Relaxed structures from a DFT study of these cases:
- Zr in place of one Si atom in the top plane of the Si-terminated PtSi(011) surface; axes b < a < c
- Zr in place of one Si atom 1.9 Å below the Si-terminated PtSi(011) surface; axes b < a < c
- Zr in place of one Si atom 3.1 Å below the Si-terminated PtSi(011) surface; axes b < a < c
- Zr in place of one Si atom 5.1 Å below the Si-terminated PtSi(011) surface; axes b < a < c

They can include metastable forms, forms that only their symmetry keeps from distorting, and reference structures, such as a clean host or a free molecule. Many lattices were held, and may come from another functional. Learned potentials proposed many of the starting structures, and made any amorphous part.

A slab (32 Pt, 31 Si and 1 Zr atoms), relaxed in rev-vdW-DF2 with the first 20 atoms held:
64
Lattice="8.9815 0 0 -1.863 8.7861 0 0 0 24.9" pbc="T T F"
Si 0.197 2.176 5.5
Si 5.962 3.749 5.5
Si 3.756 6.569 5.5
Si 0.54 8.143 5.5
Pt 2.426 1.629 6.359
Pt 6.959 1.682 6.359
Pt 5.985 6.022 6.359
Pt 1.537 6.075 6.359
Pt -0.69 4.241 6.709
Pt 3.758 4.189 6.709
Pt -1.664 8.582 6.709
Pt 2.869 8.634 6.709
Si 4.755 2.121 7.567
Si 1.539 3.695 7.567
Si -0.667 6.514 7.567
Si 5.098 8.088 7.567
Si 1.659 0.991 8.597
Si 7.425 2.565 8.597
Si 5.218 5.384 8.597
Si 2.002 6.958 8.597
Pt 3.858 0.463 9.518
Pt 8.393 0.52 9.498
Pt 2.973 4.908 9.498
Pt 7.421 4.853 9.509
Pt 5.189 3.041 9.799
Pt 0.732 3.073 9.808
Pt -0.237 7.435 9.8
Pt 4.286 7.467 9.806
Si 6.166 0.954 10.643
Si 2.973 2.554 10.646
Si 0.748 5.352 10.632
Si 6.527 6.942 10.641
Si -0.145 1.43 11.721
Si 6.614 4.222 11.73
Si 3.414 5.821 11.724
Si 1.208 8.631 11.739
Pt -0.128 3.707 12.599
Pt 4.374 3.756 12.621
Pt 3.429 8.09 12.63
Pt -1.031 8.159 12.618
Pt 2.163 1.914 12.846
Pt 6.631 1.881 12.836
Pt 1.211 6.292 12.82
Pt 5.719 6.283 12.833
Si 2.103 4.181 13.746
Si -1.003 5.84 13.724
Si 5.688 8.55 13.704
Si 4.413 1.446 13.757
Si 1.212 0.359 14.899
Si 7.983 3.175 14.902
Si 4.742 4.733 14.928
Si 2.571 7.555 14.935
Pt 5.689 2.622 15.613
Pt 0.278 6.998 15.618
Pt 4.877 7.073 15.629
Pt 1.27 2.68 15.651
Pt 7.911 0.867 15.772
Pt 2.503 5.245 15.832
Pt 7.003 5.248 15.81
Pt 3.474 0.846 15.865
Si 5.745 0.311 16.829
Si 3.505 3.153 16.796
Si 0.239 4.752 16.816
Zr 7.135 7.625 17.101

A slab (32 Pt, 31 Si and 1 Zr atoms), relaxed in rev-vdW-DF2 with the first 20 atoms held:
64
Lattice="8.9815 0 0 -1.863 8.7861 0 0 0 24.9" pbc="T T F"
Si 0.197 2.176 5.5
Si 5.962 3.749 5.5
Si 3.756 6.569 5.5
Si 0.54 8.143 5.5
Pt 2.426 1.629 6.359
Pt 6.959 1.682 6.359
Pt 5.985 6.022 6.359
Pt 1.537 6.075 6.359
Pt -0.69 4.241 6.709
Pt 3.758 4.189 6.709
Pt -1.664 8.582 6.709
Pt 2.869 8.634 6.709
Si 4.755 2.121 7.567
Si 1.539 3.695 7.567
Si -0.667 6.514 7.567
Si 5.098 8.088 7.567
Si 1.659 0.991 8.597
Si 7.425 2.565 8.597
Si 5.218 5.384 8.597
Si 2.002 6.958 8.597
Pt 8.39 0.529 9.51
Pt 7.423 4.85 9.544
Pt 2.974 4.927 9.532
Pt 3.862 0.476 9.558
Pt -0.208 7.425 9.726
Pt 5.191 3.05 9.795
Pt 0.735 3.092 9.829
Pt 4.275 7.472 9.789
Si 6.14 0.943 10.647
Si 6.501 6.91 10.593
Si 2.98 2.577 10.654
Si 0.76 5.381 10.694
Si -0.168 1.504 11.726
Si 6.61 4.235 11.763
Si 3.369 5.872 11.78
Si 1.203 8.684 11.787
Pt -1.125 8.153 12.315
Pt -0.103 3.752 12.653
Pt 4.359 3.786 12.65
Pt 3.422 8.14 12.73
Pt 6.58 1.898 12.79
Pt 5.673 6.304 12.837
Pt 2.146 1.963 12.864
Pt 1.171 6.414 12.956
Si -1.057 5.809 13.686
Si 5.743 8.61 13.691
Si 2.135 4.235 13.824
Si 4.373 1.489 13.863
Zr -0.312 8.693 14.824
Si 4.885 4.751 14.934
Si 8.142 3.124 14.954
Si 2.465 7.486 15.129
Pt 5.89 2.645 15.625
Pt 1.414 2.606 15.671
Pt 4.891 7.078 15.666
Pt 8.118 0.768 15.813
Pt 2.659 5.214 15.934
Pt 7.174 5.286 15.863
Pt 3.67 0.911 16.1
Pt 0.449 6.912 16.617
Si 5.906 0.354 16.753
Si 3.652 3.183 16.885
Si 0.423 4.52 16.864
Si 7.076 7.509 16.92

A slab (32 Pt, 31 Si and 1 Zr atoms), relaxed in rev-vdW-DF2 with the first 20 atoms held:
64
Lattice="8.9815 0 0 -1.863 8.7861 0 0 0 24.9" pbc="T T F"
Si 0.197 2.176 5.5
Si 5.962 3.749 5.5
Si 3.756 6.569 5.5
Si 0.54 8.143 5.5
Pt 2.426 1.629 6.359
Pt 6.959 1.682 6.359
Pt 5.985 6.022 6.359
Pt 1.537 6.075 6.359
Pt -0.69 4.241 6.709
Pt 3.758 4.189 6.709
Pt -1.664 8.582 6.709
Pt 2.869 8.634 6.709
Si 4.755 2.121 7.567
Si 1.539 3.695 7.567
Si -0.667 6.514 7.567
Si 5.098 8.088 7.567
Si 1.659 0.991 8.597
Si 7.425 2.565 8.597
Si 5.218 5.384 8.597
Si 2.002 6.958 8.597
Pt 3.879 0.473 9.485
Pt 8.376 0.53 9.517
Pt 2.982 4.918 9.484
Pt 7.42 4.851 9.58
Pt -0.221 7.433 9.742
Pt 5.228 3.045 9.801
Pt 0.712 3.06 9.836
Pt 4.293 7.489 9.819
Si 3.002 2.583 10.539
Si 0.724 5.339 10.609
Si 6.148 0.955 10.734
Si 6.529 6.957 10.651
Si 3.363 5.846 11.728
Si 1.174 8.681 11.714
Si -0.205 1.431 11.771
Si 6.631 4.174 11.809
Pt -1.043 8.116 12.464
Pt 4.374 3.784 12.591
Pt 2.134 2.004 12.694
Pt 3.328 8.129 12.688
Pt 1.125 6.279 12.769
Pt 5.653 6.303 12.805
Pt -0.233 3.606 12.949
Pt 6.552 1.812 12.978
Si 2.048 4.206 13.721
Si -1.086 5.882 13.734
Si 4.243 1.48 13.831
Si 5.693 8.49 13.896
Zr 0.756 1.082 14.874
Si 4.612 4.716 14.866
Si 2.29 7.605 14.914
Si 7.868 3.256 15.274
Pt 4.514 7.041 15.535
Pt 0.024 7.233 15.543
Pt 5.546 2.678 15.697
Pt 2.347 5.237 15.826
Pt 6.828 5.405 15.831
Pt 3.312 0.883 15.976
Si 6.611 7.941 16.259
Si 5.676 0.278 16.727
Pt 1.044 2.991 16.742
Si 3.394 3.193 16.765
Si 0.055 5.151 16.837
Pt 7.76 1.39 16.859

A slab (32 Pt, 31 Si and 1 Zr atoms), relaxed in rev-vdW-DF2 with the first 20 atoms held:
64
Lattice="8.9815 0 0 -1.863 8.7861 0 0 0 24.9" pbc="T T F"
Si 0.197 2.176 5.5
Si 5.962 3.749 5.5
Si 3.756 6.569 5.5
Si 0.54 8.143 5.5
Pt 2.426 1.629 6.359
Pt 6.959 1.682 6.359
Pt 5.985 6.022 6.359
Pt 1.537 6.075 6.359
Pt -0.69 4.241 6.709
Pt 3.758 4.189 6.709
Pt -1.664 8.582 6.709
Pt 2.869 8.634 6.709
Si 4.755 2.121 7.567
Si 1.539 3.695 7.567
Si -0.667 6.514 7.567
Si 5.098 8.088 7.567
Si 1.659 0.991 8.597
Si 7.425 2.565 8.597
Si 5.218 5.384 8.597
Si 2.002 6.958 8.597
Pt 3.874 0.464 9.484
Pt 8.374 0.506 9.497
Pt 2.991 4.921 9.518
Pt 7.426 4.863 9.521
Pt 0.726 3.067 9.786
Pt 5.216 3.054 9.802
Pt -0.223 7.436 9.806
Pt 4.28 7.479 9.823
Si 3.003 2.572 10.561
Si 0.762 5.349 10.625
Si 6.534 6.955 10.632
Si 6.114 0.947 10.698
Si -0.219 1.365 11.729
Si 6.606 4.241 11.747
Si 1.226 8.66 11.746
Si 3.432 5.841 11.754
Pt 2.014 1.958 12.589
Pt -0.179 3.719 12.577
Pt 4.418 3.753 12.626
Pt -0.99 8.102 12.631
Pt 1.234 6.219 12.808
Pt 5.704 6.341 12.793
Pt 3.371 8.105 12.772
Pt 6.623 1.863 12.868
Si 2.161 4.119 13.713
Si -1.022 5.812 13.687
Si 5.673 8.549 13.771
Zr 4.133 1.467 14.167
Si 8.116 3.021 14.886
Si 1.232 0.142 14.957
Si 4.866 4.54 14.967
Si 2.615 7.392 15.109
Pt 1.421 2.474 15.521
Pt 0.339 6.785 15.622
Pt 4.909 6.916 15.68
Pt 5.933 2.513 15.83
Pt 7.119 5.117 15.784
Pt 8.038 0.693 15.887
Pt 2.625 5.046 15.865
Pt 3.308 0.474 16.396
Si 5.737 0.279 16.822
Si 0.378 4.527 16.761
Si 7.133 7.37 16.818
Si 3.626 2.914 16.892

A slab (32 Pt, 31 Si and 1 Zr atoms), relaxed in rev-vdW-DF2 with the first 20 atoms held:
64
Lattice="8.9815 0 0 -1.863 8.7861 0 0 0 24.9" pbc="T T F"
Si 0.197 2.176 5.5
Si 5.962 3.749 5.5
Si 3.756 6.569 5.5
Si 0.54 8.143 5.5
Pt 2.426 1.629 6.359
Pt 6.959 1.682 6.359
Pt 5.985 6.022 6.359
Pt 1.537 6.075 6.359
Pt -0.69 4.241 6.709
Pt 3.758 4.189 6.709
Pt -1.664 8.582 6.709
Pt 2.869 8.634 6.709
Si 4.755 2.121 7.567
Si 1.539 3.695 7.567
Si -0.667 6.514 7.567
Si 5.098 8.088 7.567
Si 1.659 0.991 8.597
Si 7.425 2.565 8.597
Si 5.218 5.384 8.597
Si 2.002 6.958 8.597
Pt 3.866 0.542 9.281
Pt 8.4 0.489 9.528
Pt 7.423 4.853 9.538
Pt 2.988 4.91 9.579
Pt 0.746 3.094 9.789
Pt 5.208 3.053 9.83
Pt -0.248 7.426 9.802
Pt 4.228 7.467 9.854
Si 6.225 0.975 10.611
Si 2.966 2.514 10.661
Si 0.752 5.366 10.7
Si 6.519 6.904 10.686
Zr 1.666 8.451 11.704
Si -0.044 1.291 11.768
Si 6.694 4.1 11.77
Si 3.484 5.789 11.85
Pt -0.91 8.014 12.647
Pt -0.077 3.522 12.689
Pt 4.445 3.664 12.698
Pt 6.656 1.739 12.84
Pt 2.27 1.75 12.888
Pt 5.837 6.148 12.889
Pt 1.232 6.055 12.951
Pt 3.614 7.813 13.287
Si 2.196 3.995 13.831
Si -0.955 5.68 13.807
Si 5.887 8.477 13.792
Si 4.493 1.296 13.933
Si 1.352 0.135 14.971
Si 8.061 2.949 14.957
Si 4.833 4.542 15.012
Si 2.598 7.331 15.369
Pt 5.8 2.41 15.726
Pt 1.357 2.466 15.698
Pt 4.969 6.881 15.724
Pt 0.327 6.773 15.804
Pt 8.073 0.664 15.916
Pt 7.096 5.035 15.894
Pt 2.583 4.994 15.972
Pt 3.521 0.684 16.059
Si 5.867 0.173 16.924
Si 0.328 4.437 16.86
Si 7.138 7.358 16.893
Si 3.592 2.969 16.95
